Relaxed structures from a DFT study of an N vacancy near the interface of amorphous Al2O3 on amorphous Si3N4

They can include metastable forms and reference structures, such as a clean host or a free molecule. Learned potentials proposed many of the starting structures, and made any amorphous part.

A periodic cell (Al52N71O78Si54, charge +2, net moment 1 μB), relaxed in HSE06:
255
Lattice="11 0 0 0 11 0 0 0 22.616" pbc="T T T"
Si 0.889 6.143 0.135
Si 5.866 1.112 0.245
N 6.633 2.664 0.264
O 0.108 4.701 0.264
N 4.539 4.839 0.295
N 0.114 10.2 0.439
N 10.717 1.904 0.457
O 0.064 7.484 0.492
Si 10.182 8.821 0.682
N 2.298 3.195 0.775
Si 6.015 4.2 0.777
Al 1.99 9.893 0.751
Al 8.807 2.41 0.957
Si 3.152 1.705 1.073
O 8.673 0.591 1.196
N 2.194 6 1.19
Si 3.151 4.591 1.27
N 1.923 0.603 1.351
Si 3.257 7.31 1.432
N 6.974 8.986 1.382
N 8.612 6.199 1.544
Si 0.237 0.58 1.561
N 6.149 0.482 1.809
N 2.425 8.674 2.045
Si 7.615 10.676 2.043
Si 8.151 7.775 2.102
N 9.463 8.909 2.196
N 6.445 4.71 2.358
N 4.641 7.008 2.439
N 4.051 1.855 2.54
Si 5.725 8.374 2.573
N 8.864 3.314 2.692
Si 8.162 4.925 2.673
Si 4.936 0.426 3.014
N 3.67 4.464 2.961
N 4.738 9.648 3.074
N 10.89 0.156 3.207
Si 5.068 5.443 3.165
N 7.046 7.648 3.405
Si 3.088 9.369 3.459
Si 3.34 2.929 3.7
Si 9.7 9.764 3.708
N 8.13 10.639 3.719
N 2.751 0.014 3.916
N 1.616 2.592 3.934
Si 1.241 0.894 4.068
N 0.309 5.191 4.191
Si 8.956 2.897 4.349
N 8.5 5.523 4.285
N 5.606 0.728 4.534
Si 10.14 6.202 4.686
Si 7.149 6.544 4.679
N 9.77 8.278 4.657
N 5.672 5.679 4.777
Si 0.693 3.752 4.927
Si 7.185 0.359 4.977
N 2.735 8.888 5.142
N 7.71 2.159 5.239
N 4.006 2.824 5.329
N 10.264 2.827 5.433
Si 2.671 10.597 5.6
N 1.125 0.368 5.736
Si 4.883 1.424 5.881
N 7.408 7.366 6.135
Si 9.054 7.928 6.187
N 7.031 10.129 6.299
Si 5.286 5.553 6.43
N 10.033 6.555 6.362
Si 10.849 10.481 6.356
N 1.494 3.836 6.474
Si 2.937 7.949 6.51
N 3.808 0.321 6.619
Si 3.178 3.546 6.665
N 4.786 7.465 6.746
Si 7.209 2.892 6.777
N 9.556 0.477 6.923
Si 6.407 8.529 6.854
N 3.808 5.099 7.006
N 6.096 1.606 7.128
Si 10.004 2.134 7.122
N 6.27 4.341 7.237
N 1.837 6.792 7.186
Si 8.245 10.493 7.472
Si 0.155 6.47 7.578
N 8.944 8.936 7.56
N 0.495 9.529 7.626
N 8.643 2.921 7.772
N 3.178 9.036 7.88
N 3.528 2.6 8.081
Si 0.853 3.917 8.104
Si 3.547 0.906 8.216
Si 2.886 5.868 8.228
N 0.248 2.346 8.385
Si 4.471 8.076 8.427
N 10.699 5.062 8.523
N 6.124 8.476 8.603
Si 10.259 8.887 8.622
Si 1.841 9.739 8.671
N 2.083 0.389 8.845
Si 6.287 1.094 8.792
Si 6.039 4.045 9.027
N 2.138 4.602 9.018
N 10.754 7.381 8.963
N 7.581 10.95 8.98
N 4.778 0.529 9.368
Si 8.315 3.283 9.443
N 3.734 6.872 9.399
N 6.742 2.538 9.523
Si 3.255 3.458 9.576
N 7.49 4.827 9.562
Si 1.163 1.572 9.674
N 4.67 4.316 9.992
Si 10.604 6.059 9.969
N 9.888 9.78 9.967
Si 6.173 8.457 10.321
N 1.574 9.195 10.277
Si 8.354 10.324 10.409
N 2.294 2.515 10.61
N 9.364 3.117 10.786
O 6.282 6.759 10.83
Al 2.991 8.117 10.759
N 4.632 9.103 10.756
N 0.232 0.866 10.941
Si 7.667 5.76 10.883
O 9.207 6.234 10.884
Si 4.535 10.861 10.934
Si 0.263 10.088 10.961
Al 4.57 5.793 11.063
O 0.734 5.955 11.087
N 7.449 9.067 11.228
Si 9.796 1.628 11.534
N 8.583 0.489 11.588
O 3.192 0.167 11.841
O 3.432 6.887 11.955
N 5.637 0.38 12.141
Al 2.625 1.795 12.288
Al 9.229 4.011 12.415
O 7.676 5.002 12.421
O 10.95 9.652 12.434
O 4.966 5.171 12.811
Al 0.945 5.81 12.786
Al 7.346 0.306 12.867
Al 7.316 8.456 12.999
O 3.977 2.767 13.08
O 9.752 2.328 13.151
O 10.575 4.701 13.256
Al 5.317 1.734 13.434
O 1.999 4.463 13.375
Al 4.306 7.234 13.484
O 6.166 7.238 13.473
Al 4.805 10.213 13.459
O 1.408 1.724 13.701
O 1.128 7.217 13.705
Al 6.501 5.489 13.819
O 8.886 8.258 13.819
Al 9.935 9.714 13.755
O 7.052 1.765 13.91
Al 0.649 3.386 13.939
O 3.921 8.85 13.864
O 6.62 9.837 13.921
Al 3.691 4.401 13.961
O 8.732 10.912 14.215
O 4.467 0.571 14.503
Al 8.785 1.714 14.819
O 3.823 6.164 14.798
O 0.277 9.855 14.913
Al 0.99 0.54 15.047
Al 0.888 8.193 15.038
O 7.858 5.966 15.09
O 5.947 4.28 15.154
Al 8.819 7.412 15.415
O 8.736 3.42 15.489
Al 7.461 10.269 15.566
O 10.487 1.253 15.705
O 0.546 3.572 15.712
O 3.386 3.668 15.673
O 10.53 7.38 15.964
O 2.321 0.131 16.118
Al 4.236 0.264 16.225
Al 7.453 4.566 16.187
O 2.207 8.275 16.206
Al 3.107 6.756 16.26
O 8.109 8.775 16.332
O 8.152 0.856 16.411
Al 4.95 3.455 16.514
O 6.017 10.673 16.468
O 1.759 5.673 16.61
Al 10.048 3.563 16.654
Al 1.976 3.92 16.71
O 4.878 1.755 16.907
Al 0.171 6.277 17.186
Al 6.614 1.295 17.297
Al 2.311 9.717 17.274
Al 9.9 0.799 17.358
O 6.811 3.183 17.355
O 9.768 5.185 17.359
O 6.793 5.664 17.578
O 3.959 10.116 17.613
O 4.148 6.814 17.672
O 9.57 2.474 17.966
O 4.548 4.148 18.106
O 9.513 10.203 18.109
Al 5.841 6.958 18.25
Al 8.186 8.948 18.209
O 1.505 3.402 18.333
O 6.361 8.597 18.32
O 0.462 0.794 18.373
O 1.311 9.253 18.601
Al 5.411 10.095 18.628
O 6.723 0.367 18.849
Al 6.306 4.307 18.75
O 0.787 6.423 18.81
O 8.96 7.451 18.807
Al 9.191 5.742 19.308
Al 3.646 6.203 19.304
Al 10.967 10.281 19.304
Al 1.469 1.89 19.433
Al 9.201 3.135 19.53
O 7.91 4.447 19.599
O 3.26 1.775 19.726
Al 4.009 3.354 19.656
O 10.338 4.442 19.761
Al 1.091 4.772 19.921
O 5.353 6.147 19.856
Al 1.258 7.802 19.851
O 2.938 4.771 19.99
O 3.065 7.702 20.011
O 5.693 3.403 20.203
O 7.957 9.417 20.176
O 4.532 10.148 20.175
Al 7.914 0.289 20.297
O 8.118 2.075 20.393
O 10.858 8.765 20.42
O 9.783 0.235 20.489
Al 9.22 8.142 20.577
O 1.397 0.5 20.708
O 1.016 3.105 20.936
Al 3.337 0.331 20.969
O 9.086 6.421 21.027
O 1.133 6.257 21.149
Al 7.207 3.397 21.228
Al 4.084 8.689 21.182
O 5.887 8.076 21.489
Al 10.943 0.512 21.722
O 6.786 0.055 21.826
Al 5.301 6.318 21.842
O 2.874 9.763 21.9
Al 7.097 9.229 22.038
O 6.818 5.235 22.185
O 8.784 3.75 22.289
O 8.877 8.684 22.294
N 4.21 1.154 22.443
Al 8.676 5.5 22.455
O 3.901 7.451 22.526
Si 0.784 3.218 22.592

A periodic cell (Al52N71O78Si54, charge +1), relaxed in HSE06:
255
Lattice="11 0 0 0 11 0 0 0 22.616" pbc="T T T"
Al 8.715 5.583 0.05
Si 0.87 6.234 0.135
N 6.64 2.721 0.243
O 0.106 4.778 0.239
Si 5.867 1.176 0.252
N 4.535 4.881 0.271
N 10.716 1.962 0.396
O 0.001 7.547 0.527
N 0.116 10.261 0.469
N 2.282 3.257 0.74
Si 6.007 4.246 0.767
Si 10.145 8.914 0.805
Al 1.998 9.943 0.755
Al 8.791 2.414 0.985
Si 3.169 1.783 1.055
O 8.635 0.603 1.193
Si 3.138 4.647 1.244
N 2.197 6.07 1.162
N 1.958 0.665 1.313
Si 3.293 7.355 1.414
Si 0.286 0.703 1.503
N 6.959 9.151 1.489
N 6.106 0.605 1.837
N 8.786 6.157 1.83
N 2.46 8.716 2.026
Si 7.54 10.734 2.067
N 6.419 4.709 2.357
N 4.678 7.036 2.407
N 9.597 9.007 2.405
N 4.03 1.912 2.541
Si 5.836 8.38 2.574
N 8.822 3.226 2.696
Si 8.127 4.799 2.702
Si 8.634 7.613 2.829
N 3.642 4.513 2.938
Si 4.882 0.441 3.026
N 10.913 0.419 3.137
Si 5.048 5.473 3.148
N 4.794 9.63 3.124
N 7.032 7.538 3.483
Si 3.147 9.351 3.455
Si 3.351 2.983 3.702
Si 9.79 10.194 3.742
N 8.127 10.774 3.735
N 2.801 0.01 3.887
Si 1.308 0.938 4.03
N 1.661 2.604 3.957
N 0.284 5.03 4.162
Si 8.839 3.106 4.432
N 9.364 7.433 4.4
N 5.569 0.757 4.535
N 8.376 5.032 4.465
Si 7.119 6.363 4.729
N 5.593 5.598 4.787
Si 10.061 5.889 4.755
Si 7.149 0.43 4.991
Si 0.667 3.645 4.971
N 2.712 8.863 5.123
N 7.643 2.204 5.269
N 3.992 2.836 5.345
N 10.213 2.796 5.47
Si 2.644 10.573 5.573
N 1.1 0.337 5.655
Si 4.842 1.418 5.881
Si 8.968 7.645 6.106
Si 10.772 10.403 6.128
N 7.319 7.166 6.223
N 6.957 10.048 6.244
Si 5.25 5.505 6.447
N 10.066 6.407 6.399
N 1.463 3.787 6.518
Si 2.916 7.914 6.493
N 3.765 0.305 6.604
Si 3.148 3.51 6.688
N 4.739 7.414 6.733
N 9.515 0.399 6.836
Si 7.164 2.858 6.807
Si 6.362 8.452 6.819
N 3.781 5.051 7.039
N 6.062 1.551 7.127
Si 9.96 2.06 7.099
N 1.829 6.751 7.201
N 6.231 4.296 7.279
N 8.975 8.853 7.331
Si 8.212 10.4 7.374
N 0.486 9.475 7.457
Si 0.169 6.399 7.614
N 8.609 2.839 7.796
N 3.166 9.001 7.856
N 3.513 2.554 8.095
Si 0.814 3.856 8.144
Si 3.517 0.856 8.209
Si 2.864 5.82 8.245
N 0.199 2.284 8.396
Si 4.445 8.033 8.415
Si 10.246 8.852 8.458
N 10.692 5.021 8.595
N 6.104 8.408 8.584
Si 1.794 9.695 8.582
N 2.042 0.338 8.811
Si 6.264 1.015 8.769
N 10.71 7.367 8.931
N 7.555 10.856 8.905
N 2.115 4.555 9.045
Si 6.011 3.974 9.057
N 4.751 0.457 9.353
N 3.718 6.827 9.398
N 6.71 2.452 9.535
Si 8.287 3.2 9.458
Si 3.23 3.406 9.587
N 7.468 4.741 9.598
Si 1.13 1.504 9.664
N 9.864 9.765 9.8
N 4.644 4.255 10.023
Si 10.576 6.075 9.984
N 1.542 9.136 10.195
Si 6.16 8.392 10.3
Si 8.341 10.257 10.334
N 2.263 2.449 10.604
Al 2.96 8.068 10.73
N 4.619 9.039 10.742
N 9.346 3.047 10.791
O 6.265 6.697 10.825
N 0.212 0.776 10.933
Si 7.655 5.702 10.895
O 9.173 6.233 10.879
Si 0.21 9.999 10.867
Si 4.524 10.793 10.919
Al 4.556 5.755 11.061
O 0.719 6.023 11.094
N 7.451 9.002 11.189
N 8.569 0.407 11.534
Si 9.781 1.551 11.512
O 3.182 0.105 11.825
O 3.417 6.851 11.951
N 5.631 0.319 12.121
Al 2.641 1.737 12.264
O 10.826 9.469 12.295
Al 9.224 3.921 12.43
O 7.691 4.951 12.437
Al 7.349 0.252 12.834
O 4.978 5.152 12.822
Al 0.952 5.795 12.779
Al 7.339 8.414 12.979
O 9.733 2.238 13.129
O 3.986 2.73 13.062
O 10.606 4.623 13.209
O 2.034 4.458 13.345
Al 5.323 1.686 13.406
Al 4.323 7.191 13.47
O 6.185 7.205 13.458
Al 4.827 10.163 13.458
O 1.429 1.694 13.666
O 1.122 7.174 13.738
Al 9.95 9.668 13.698
Al 6.53 5.468 13.839
O 8.89 8.226 13.832
O 7.057 1.716 13.869
Al 0.717 3.362 13.904
O 3.935 8.806 13.853
O 6.639 9.797 13.906
Al 3.712 4.379 13.954
O 8.754 10.869 14.19
O 4.475 0.531 14.483
Al 8.799 1.67 14.78
O 3.846 6.147 14.807
O 0.336 9.855 14.792
Al 1.018 0.53 15.026
Al 0.912 8.192 15.045
O 7.886 5.963 15.092
O 6 4.277 15.176
O 8.751 3.379 15.42
Al 8.842 7.406 15.441
Al 7.49 10.239 15.563
O 10.511 1.229 15.684
O 0.613 3.51 15.665
O 3.418 3.667 15.666
O 10.553 7.433 15.997
O 2.343 0.134 16.109
Al 4.275 0.267 16.214
Al 7.534 4.572 16.209
O 2.24 8.291 16.201
Al 3.117 6.755 16.261
O 8.18 0.844 16.388
O 8.121 8.757 16.361
O 6.047 10.672 16.45
Al 4.987 3.475 16.507
Al 10.089 3.528 16.56
O 1.756 5.674 16.565
Al 1.998 3.93 16.692
O 4.938 1.77 16.855
O 9.792 5.146 17.176
Al 0.161 6.256 17.178
Al 9.929 0.806 17.343
Al 6.655 1.302 17.279
Al 2.347 9.73 17.274
O 6.885 3.191 17.384
O 6.806 5.677 17.592
O 3.991 10.144 17.615
O 4.153 6.819 17.683
O 9.602 2.495 17.925
O 4.587 4.138 18.107
O 9.57 10.2 18.061
O 1.504 3.449 18.319
Al 5.853 6.976 18.258
O 6.372 8.615 18.332
Al 8.218 8.96 18.259
O 0.489 0.829 18.365
O 1.331 9.287 18.593
Al 5.44 10.121 18.646
O 6.738 0.409 18.844
Al 6.33 4.314 18.75
O 0.857 6.452 18.777
O 8.969 7.443 18.893
Al 3.652 6.277 19.34
Al 10.979 10.31 19.282
Al 1.479 1.939 19.427
Al 9.21 3.198 19.462
Al 9.126 5.831 19.568
O 3.27 1.836 19.721
Al 4.035 3.408 19.683
O 7.905 4.508 19.661
O 10.323 4.544 19.718
Al 1.264 7.845 19.843
Al 1.1 4.836 19.882
O 5.359 6.222 19.888
O 2.949 4.824 19.98
O 3.074 7.778 20.018
O 8.022 9.479 20.103
O 5.722 3.462 20.228
O 4.541 10.206 20.175
Al 7.922 0.323 20.313
O 8.166 2.135 20.384
O 10.873 8.814 20.416
O 9.802 0.275 20.457
O 1.416 0.561 20.713
Al 9.223 8.256 20.677
O 0.997 3.186 20.894
Al 3.347 0.389 20.973
O 1.112 6.344 21.141
Al 7.264 3.451 21.247
O 9.076 6.528 21.213
Al 4.112 8.755 21.192
O 5.931 8.164 21.536
Al 10.944 0.532 21.702
O 6.789 0.103 21.835
Al 5.343 6.397 21.875
O 2.895 9.821 21.909
O 6.852 5.356 22.289
Al 7.073 9.291 22.268
N 4.221 1.238 22.421
O 8.781 3.834 22.364
O 8.879 8.853 22.36
O 3.922 7.495 22.503
Si 0.77 3.291 22.553

A periodic cell (Al52N71O78Si54, net moment 1 μB), relaxed in HSE06:
255
Lattice="11 0 0 0 11 0 0 0 22.616" pbc="T T T"
Si 0.895 6.225 0.141
Si 5.87 1.16 0.237
N 6.642 2.706 0.234
O 0.135 4.764 0.224
N 4.548 4.865 0.275
N 10.745 1.956 0.372
N 0.142 10.261 0.412
O 0.026 7.55 0.505
Si 10.149 8.921 0.701
Al 2.021 9.913 0.73
N 2.304 3.24 0.771
Si 6.021 4.228 0.765
Al 8.8 2.406 0.975
O 8.619 0.603 1.133
Si 3.199 1.762 1.058
N 2.22 6.053 1.172
N 1.996 0.634 1.282
Si 3.164 4.63 1.274
Si 3.332 7.332 1.401
N 6.92 9.146 1.409
Si 0.333 0.7 1.459
N 8.81 6.112 1.71
N 6.095 0.589 1.819
N 2.504 8.696 1.998
Si 7.529 10.713 2.005
N 9.507 9.064 2.247
N 6.451 4.701 2.343
N 4.714 7.012 2.396
N 4.047 1.877 2.549
Si 5.883 8.355 2.549
N 8.839 3.223 2.69
Si 8.162 4.807 2.677
Si 8.705 7.565 2.693
Si 4.901 0.401 3.045
N 3.684 4.486 2.966
N 10.93 0.419 3.077
N 4.838 9.59 3.129
Si 5.1 5.463 3.166
N 7.125 7.507 3.396
Si 3.194 9.289 3.447
Si 9.75 10.223 3.576
Si 3.368 2.937 3.719
N 8.107 10.793 3.67
N 2.841 10.946 3.894
Si 1.319 0.831 4.044
N 1.685 2.505 3.998
N 9.61 7.392 4.121
N 0.336 4.952 4.151
Si 8.858 3.135 4.436
N 8.437 5.067 4.442
N 5.607 0.713 4.556
Si 10.154 5.892 4.709
Si 7.201 6.444 4.747
N 5.678 5.64 4.795
Si 7.211 0.447 4.995
Si 0.691 3.578 4.977
N 2.745 8.755 5.087
N 7.658 2.226 5.274
N 4.019 2.793 5.347
N 10.222 2.783 5.479
N 1.059 0.072 5.6
Si 2.668 10.447 5.579
Si 9.34 7.999 5.746
Si 4.859 1.375 5.892
N 7.617 7.435 6.056
Si 10.715 10.194 6.188
N 10.204 6.62 6.282
N 7.19 10.262 6.336
Si 5.176 5.508 6.423
N 1.474 3.708 6.518
Si 2.921 7.797 6.464
N 3.75 0.278 6.595
Si 3.146 3.423 6.693
N 4.601 7.215 6.72
Si 7.16 2.885 6.806
N 9.671 0.415 6.902
Si 10.018 2.081 7.119
N 3.765 4.934 7.059
Si 7.127 8.64 7.111
N 6.034 1.608 7.167
N 1.815 6.702 7.242
N 6.264 4.362 7.259
Si 0.144 6.464 7.619
N 0.381 9.375 7.594
Si 8.325 10.656 7.553
N 8.613 2.812 7.807
N 3.143 8.96 7.807
N 8.696 8.96 7.783
N 3.481 2.497 8.117
Si 0.844 3.874 8.137
Si 3.495 0.802 8.208
Si 2.904 5.807 8.249
Si 4.506 7.981 8.238
N 0.224 2.314 8.439
N 10.678 5.026 8.516
N 6.121 8.421 8.569
Si 10.131 8.827 8.642
Si 1.769 9.621 8.593
N 2.016 0.285 8.803
Si 6.238 1.104 8.816
Si 6.023 4.056 9.028
N 10.639 7.329 9.011
N 7.597 0.052 9.054
N 2.124 4.556 9.068
N 4.746 0.456 9.362
N 3.783 6.865 9.39
Si 8.284 3.22 9.46
N 6.683 2.543 9.556
Si 3.249 3.399 9.584
N 7.498 4.796 9.571
Si 1.164 1.499 9.666
N 4.648 4.295 9.997
Si 10.579 5.988 9.986
N 9.908 9.79 9.977
N 1.581 9.128 10.243
Si 6.164 8.422 10.299
Si 8.37 10.315 10.432
N 2.324 2.413 10.614
Al 3.04 8.105 10.698
N 9.335 3.051 10.807
O 6.283 6.726 10.837
Si 7.644 5.708 10.906
N 4.677 9.088 10.857
Si 4.568 10.833 10.938
N 0.265 0.821 10.98
Al 4.545 5.792 11.038
O 9.216 6.093 10.973
Si 0.294 10.034 10.954
O 0.728 5.902 11.086
N 7.459 9.031 11.192
Si 9.829 1.587 11.564
N 8.647 0.413 11.674
O 3.248 0.092 11.932
O 3.42 6.891 11.946
N 5.67 0.421 12.112
Al 2.638 1.746 12.302
Al 9.231 4.021 12.389
O 7.635 4.948 12.442
O 10.994 9.566 12.427
O 4.95 5.167 12.807
Al 0.941 5.796 12.785
Al 7.345 0.301 12.889
Al 7.298 8.461 12.977
O 3.977 2.757 13.079
O 9.812 2.327 13.17
O 10.561 4.703 13.259
Al 5.337 1.744 13.421
O 1.982 4.435 13.359
Al 4.733 10.227 13.384
Al 4.297 7.244 13.47
O 6.161 7.234 13.468
O 1.423 1.7 13.703
O 1.135 7.186 13.726
Al 9.933 9.727 13.71
Al 6.485 5.488 13.822
O 8.875 8.272 13.803
O 7.07 1.773 13.915
Al 0.617 3.353 13.91
Al 3.673 4.398 13.939
O 3.93 8.849 13.916
O 6.616 9.848 13.894
O 8.741 10.911 14.252
O 4.484 0.574 14.477
Al 8.798 1.717 14.828
O 3.816 6.165 14.783
O 0.275 9.866 14.886
Al 0.997 0.534 15.046
Al 0.883 8.203 15.027
O 7.865 5.979 15.081
O 5.966 4.291 15.164
Al 8.82 7.428 15.402
O 8.748 3.425 15.483
Al 7.473 10.27 15.557
O 10.503 1.264 15.698
O 0.558 3.566 15.684
O 3.396 3.686 15.664
O 10.527 7.405 15.964
O 2.34 0.135 16.1
Al 4.265 0.27 16.197
Al 7.481 4.584 16.188
Al 3.104 6.769 16.241
O 2.203 8.288 16.197
O 8.109 8.777 16.331
O 8.169 0.877 16.421
Al 4.96 3.479 16.507
O 6.039 10.694 16.457
Al 10.07 3.576 16.637
O 1.752 5.691 16.587
Al 1.975 3.941 16.681
O 4.902 1.775 16.868
Al 0.166 6.293 17.186
Al 9.922 0.819 17.347
Al 6.631 1.323 17.287
O 9.787 5.187 17.322
Al 2.337 9.729 17.259
O 6.838 3.204 17.365
O 6.807 5.685 17.568
O 4.158 6.828 17.65
O 3.985 10.129 17.589
O 9.601 2.497 17.962
O 9.579 10.198 18.036
O 4.571 4.163 18.102
Al 5.856 6.984 18.227
Al 8.218 8.968 18.218
O 0.497 0.819 18.344
O 1.51 3.437 18.306
O 6.371 8.619 18.298
O 1.343 9.279 18.592
Al 5.436 10.122 18.613
Al 6.324 4.338 18.748
O 6.721 0.414 18.84
O 0.823 6.451 18.799
O 8.975 7.45 18.825
Al 3.669 6.247 19.298
Al 10.982 10.299 19.262
Al 1.496 1.928 19.403
Al 9.185 5.79 19.408
Al 9.22 3.17 19.516
O 7.925 4.486 19.614
O 3.285 1.818 19.693
Al 4.034 3.396 19.667
O 10.35 4.492 19.765
O 5.378 6.186 19.841
Al 1.278 7.838 19.85
Al 1.11 4.827 19.909
O 2.955 4.816 19.973
O 3.092 7.748 19.988
O 8.024 9.473 20.055
O 4.545 10.189 20.148
O 5.718 3.456 20.209
Al 7.912 0.309 20.296
O 9.806 0.282 20.426
O 8.139 2.111 20.384
O 10.868 8.801 20.393
Al 9.216 8.21 20.598
O 1.427 0.549 20.682
O 1.06 3.17 20.901
Al 3.356 0.373 20.955
O 1.148 6.342 21.149
O 9.094 6.481 21.103
Al 7.248 3.439 21.235
Al 4.125 8.729 21.16
O 5.936 8.127 21.471
Al 10.955 0.541 21.668
O 6.781 0.081 21.805
Al 5.35 6.365 21.851
O 2.903 9.792 21.873
O 6.858 5.31 22.235
Al 7.068 9.264 22.209
O 8.799 3.791 22.311
O 8.877 8.815 22.273
N 4.229 1.233 22.396
O 3.944 7.469 22.48
Si 0.809 3.28 22.554
Al 8.734 5.543 22.564
